Computed values

## wurtz-stannite CdCu₂SiSe₄, +6.75% shear strain between [100] and [001]
DFT-HSE06 results
remark: without LO-TO splitting
top zone-centre optical mode: 430 1/cm

## rhombohedral ZrCu₂Cl₆ [R3̄, rhombohedral]
rVV10 results
remark: without LO-TO splitting
top zone-centre optical mode: 308 1/cm

## WVS3Se [P3m1], +1.5% biaxial strain in the (0001) plane
r2SCAN+D3(BJ) results
DOS within ~0.2 eV of E_F: 0.244 states/eV per atom
degree of spin polarisation around E_F: -39.97 %
max. atomic spin moment m_s: 1.023 Bohr magnetons
E(ε) − E(0): 6.224 meV/atom
half-trace of the in-plane stress tensor (compression negative): 3.386 GPa

## trigonal Ga₃In₃P₄As₂ [P3m1, trigonal]
DFT-PBEsol results
lowest optical phonon frequency at Γ (imaginary shown as negative): 32.52 1/cm
orientation-averaged phonon thermal conductivity at 300 K: 15.87 W/m·K
phonon thermal conductivity perpendicular to the c-axis at 300 K: 18.81 W/m·K
mean phonon thermal conductivity κ_ph at 300 K, excluding phonon-isotope scattering: 16.04 W/m·K